Simulation summary

formula & space group & theory & remark & magnetic moment [μB per atom] \\
\hline
RhOsSrP$_{2}$ & I$\bar{4}$m2 & r2SCAN & - & 0.00 \\
cubic barium titanium oxide & Pm$\bar{3}$m & HSE06 & - & 0.00 \\
Ca7Ge4Cl28 & P-1 & r2SCAN+rVV10 & - & 0.00 \\
SnMnN$_{2}$ & Pna2$_{1}$ & r2SCAN+rVV10 & - & 0.00 \\
InCd$_{2}$Au$_{3}$ & P2/c & r2SCAN & - & 0.00 \\
Ni$_{3}$CoFeCe & P$\bar{6}$m2 & r2SCAN & - & 0.74 \\
molybdenum mononitride & Cmc2$_{1}$ & r2SCAN & - & 0.00 \\
NdVO4 & P21/c & r2SCAN & 4f moments left out & 0.00 \\
trihafnium tetranitride & Cmcm & HSE06 & - & 0.00 \\
MgHf2N3 & Cmmm & r2SCAN & - & 0.00 \\
Ag2NiGa2Te5 & Cm & HSE06 & the magnetic order is undecided & 0.16 \\
Pb5Cu2Se6 & R-3m & HSE06 & - & 0.00 \\
InScS$_{2}$ & R$\bar{3}$m & HSE06 & - & 0.00 \\
Na9Cr5O10 & P-3m1 & r2SCAN & - & 0.00 \\
Co3Ge4Si3 & Im-3m & r2SCAN & - & 0.00 \\
RuNbP & F$\bar{4}$3m & HSE06 & - & 0.00 \\
Na$_{3}$CaFe$_{2}$P$_{3}$O$_{12}$ & P$\bar{1}$ & r2SCAN+U & the magnetic order is undecided & 0.00 \\
tungstic oxide & I$\bar{4}$2d & r2SCAN+U & - & 0.00 \\
PtGe$_{4}$ & Ccce & r2SCAN & - & 0.00 \\
Ga$_{6}$CaAs$_{6}$ & R$\bar{3}$m & r2SCAN & - & 0.00 \\
MgAl2Te4 & I4/m & HSE06+D3 & - & 0.00 \\
ThPt$_{2}$Se$_{4}$ & I4$_{1}$/a & r2SCAN & - & 0.00 \\
Pr2CuSn4 & Pnma & PBEsol & 4f moments left out & 0.00 \\
CaHf3S6 & C2/m & r2SCAN+rVV10 & - & 0.00 \\
Be$_{2}$MgO$_{3}$ & Imm2 & HSEsol & - & 0.00 \\
Bi$_{2}$SnMg$_{4}$Ca & Amm2 & HSE06 & - & 0.00 \\
RaGeO$_{3}$ & P6$_{3}$/mmc & HSEsol & - & 0.00 \\
ThPd$_{6}$O$_{8}$ & Fm$\bar{3}$m & SCAN & - & 0.00 \\
Y4BS3 & Pm-3m & PBEsol & - & 0.00 \\
Ge$_{2}$SiO$_{6}$ & P4$_{2}$/mnm & r2SCAN & - & 0.00 \\
CuPt-ordered InGaSb2 & R3m & HSEsol & - & 0.00 \\
V2WC3 & P63/mmc & r2SCAN & - & 0.00 \\